| Crystal | Space group | Case | Method | Remark | Formation energy [eV] |
|---|---|---|---|---|---|
| Be2MgP2 | P-3m1 | V(P)^0 center, relative to the pure elements, supercell of 45 atoms | DFT (LDA) | - | 3.66 |
| Cu2ScO4 | I41/a | He(i)^0 center, relative to the pure elements, supercell of 28 atoms | r²SCAN+D3(BJ) | doubtful: it includes the strain energy of another functional's geometry | 2.64 |
| SnSi2 | P2/m | neutral H interstitial, 24-atom cell, Si-rich | PET-MAD-S 1.6 (machine-learned potential) | - | 1.27 |
| Ga2ZnAgSc4 | R-3m | V(Ga)^0 center, relative to the pure elements, supercell of 32 atoms | r²SCAN+SOC | doubtful: it includes the strain energy of another functional's geometry | 2.46 |
| Ir4Ca3Ge4 | I-43m | B(i)^0 center, relative to the pure elements, supercell of 33 atoms | r²SCAN+SOC | doubtful: it includes the strain energy of another functional's geometry | 0.84 |
| CuHfSc | I4mm | V(Cu)^0 center, relative to the pure elements, supercell of 27 atoms | PET-OMat-S (machine-learned potential) | - | 1.13 |
| Ag2BaSiSTe3 | P1 | V(Ag)^0 center (site 2 of 2), relative to the pure elements, supercell of 32 atoms | DFT (LDA) | doubtful: it includes the strain energy of another functional's geometry | 0.28 |
| TaScMg2O6 | R3 | V(O)^0 center (site 2 of 2), relative to the pure elements, supercell of 40 atoms | DFT-PBEsol | - | 6.52 |